First-principles data

Formula	Symmetry	System	Functional	Remark	Result	experimental value
B2O3-I	-	P3121 before optimization	LDA	doubtful: it includes the strain energy of another functional's geometry	formation energy -2.7 eV per atom	formation enthalpy = -1273.5 kJ/mol (hexagonal, 298 K)
CH3N3O2S	P-1	-	rVV10	-	formation energy -0.2 eV per atom	-
ordered AgBr0.5I0.5	P4/mmm	-	r2SCAN	-	formation energy -0.5 eV per atom	-
PdAu3Sn6	P3m1	-	optB86b-vdW	doubtful: the average over energy may be far from the value at the Fermi level itself, and can even change the other way	DOS near EF (about ±0.2 eV) 0.425 states/eV per atom	-